DFT results

Crystal	Space group	Method	ω_max(Γ) without LO-TO splitting [1/cm]	Lowest optic-mode frequency ω_opt,min [1/cm]
SrAu2Al	Pnma	r2SCAN	266	-8